DFT results

Q: What does r2SCAN give for an O atom (neighbours Ga at 1.94 Å (which has 6 O), Ga at 1.96 Å (5 O), Ga at 1.97 Å (5 O), Zn at 2.25 Å (4 O); 3.95 Å from the defect) at interstitial H (charge -1; as H on metal; nearest metals Ga at 1.7 Å, Zn at 1.7 Å, Ga at 3.0 Å, In at 3.3 Å and Ga at 3.4 Å) in InGaZnO4 (amorphous) (remark: not checked against measurements; a learned potential made the glass; the structure isn't a minimum in HSE06; usually not the lowest form at this charge; without the cell's charged background, about 0.2 eV higher per unit of positive charge; with the core hole its sign may differ)?
A: The initial-state chemical shift of the O 1s binding energy from its mean in the defect-free film is -0.17 eV and the initial-state O 1s core-level binding energy shift relative to the same atom in the defect-free structure is -0.67 eV.